DFT results

According to RPBE//rev-vdW-DF2, the reaction Sc(Me-amd)Cp2(g) + 1/2 Si2Cl6(g) → ScSi(s) + 2 CpH(g) + 2 C2H2(g) + N2(g) + 3 HCl(g) (Me-amd: N,N'-dimethylacetamidinate) (remark: this method missed its lab check, putting depositions too far uphill) has an electronic energy of reaction of 8.99 eV, a reaction free energy at 200 °C with each gas at 1 bar of 3.75 eV, a reaction free energy at 300 °C with each gas at 1 bar of 2.80 eV and a reaction free energy at 400 °C with each gas at 1 bar of 1.86 eV.